{"compound": "rutile vanadium dioxide", "system": "at 2.5 GPa", "method": "PBEsol+DMFT", "largest lasting moment of a d shell in the paramagnet [μB]": 0.634, "largest instantaneous moment of a d shell [μB]": 1.571, "mass enhancement of the quasiparticles": 1.995}
{"compound": "LaCoAl5", "space_group": "P4/mmm", "system": "at 6 GPa", "method": "PBEsol+DMFT", "largest lasting moment of a d shell in the paramagnet [μB]": 0.070, "largest instantaneous moment of a d shell [μB]": 1.328, "mass enhancement of the quasiparticles": 1.088}
{"compound": "MoSTe", "space_group": "R3m", "system": "+1% biaxial strain in the (0001) plane", "method": "PBEsol+DMFT", "largest lasting moment of a d shell in the paramagnet [μB]": 0.016, "largest instantaneous moment of a d shell [μB]": 1.772}
{"compound": "Ta2WCo", "space_group": "Fm-3m", "system": "on the lattice of Ta2WRu", "method": "PBEsol+DMFT", "largest lasting moment of a d shell in the paramagnet [μB]": 0.701, "largest instantaneous moment of a d shell [μB]": 1.583, "mass enhancement of the quasiparticles": 1.827}
{"compound": "NbPt2", "space_group": "Immm", "method": "PBEsol+DMFT", "largest lasting moment of a d shell in the paramagnet [μB]": 0.082, "largest instantaneous moment of a d shell [μB]": 1.720, "mass enhancement of the quasiparticles": 1.061}
{"compound": "MoCu3", "space_group": "Pm-3m", "method": "PBEsol+DMFT", "remark": "not the ground state", "largest lasting moment of a d shell in the paramagnet [μB]": 1.469, "largest instantaneous moment of a d shell [μB]": 2.290}
{"compound": "palladium diphosphide", "space_group": "C2/c", "system": "-2.4% uniaxial strain along [001]", "method": "PBEsol+DMFT", "largest lasting moment of a d shell in the paramagnet [μB]": 0.015, "largest instantaneous moment of a d shell [μB]": 0.769}
{"compound": "TiAu2", "space_group": "I4/mmm", "system": "+2.4% uniaxial strain along [100], other dimensions held", "method": "PBEsol+DMFT", "largest lasting moment of a d shell in the paramagnet [μB]": 0.439, "largest instantaneous moment of a d shell [μB]": 1.692, "mass enhancement of the quasiparticles": 1.507}
{"compound": "ZrV3C4", "space_group": "Pm-3m", "system": "on the lattice of TaV3C4", "method": "PBEsol+DMFT", "largest lasting moment of a d shell in the paramagnet [μB]": 0.130, "largest instantaneous moment of a d shell [μB]": 1.730, "mass enhancement of the quasiparticles": 1.168}
{"compound": "Sc2Ti3N4", "space_group": "P-3m1", "system": "on the lattice of Sc2Hf3N4", "method": "PBEsol+DMFT", "largest lasting moment of a d shell in the paramagnet [μB]": 0.185, "largest instantaneous moment of a d shell [μB]": 1.496, "mass enhancement of the quasiparticles": 1.212}
{"compound": "PbRuTeO6", "space_group": "P312", "method": "PBEsol+DMFT", "largest lasting moment of a d shell in the paramagnet [μB]": 1.685, "largest instantaneous moment of a d shell [μB]": 2.054}
{"compound": "Ba3FeBi2O9", "space_group": "P-3m1", "system": "+2.25% shear strain between [11-20] and [1-100]", "method": "PBEsol+DMFT", "largest lasting moment of a d shell in the paramagnet [μB]": 4.450, "largest instantaneous moment of a d shell [μB]": 4.515}
{"compound": "Sr2MnSnO6", "space_group": "I4/m", "system": "+2.4% biaxial strain in the (001) plane", "method": "PBEsol+DMFT", "largest lasting moment of a d shell in the paramagnet [μB]": 2.992, "largest instantaneous moment of a d shell [μB]": 3.189}
{"compound": "TaMo3C2N2", "space_group": "P3m1", "method": "PBEsol+DMFT", "largest lasting moment of a d shell in the paramagnet [μB]": 0.092, "largest instantaneous moment of a d shell [μB]": 1.722, "mass enhancement of the quasiparticles": 1.086}
{"compound": "Sc2CoAg", "space_group": "P4/mmm", "method": "PBEsol+DMFT", "largest lasting moment of a d shell in the paramagnet [μB]": 0.435, "largest instantaneous moment of a d shell [μB]": 1.489, "mass enhancement of the quasiparticles": 1.432}
{"compound": "Sc2TiZn3", "space_group": "Cmmm", "method": "PBEsol+DMFT", "largest lasting moment of a d shell in the paramagnet [μB]": 0.673, "largest instantaneous moment of a d shell [μB]": 1.843, "mass enhancement of the quasiparticles": 1.303}